Calculated properties

RuO on Ru(0001) with 3.9 preadsorbed O atoms per nm², surface cell area 1.02 nm² by rev-vdW-DF2 -> shortest bond from adsorbate Ru to surface Ru 2.46 Å, Ru-O bond length within the adsorbate 1.69 Å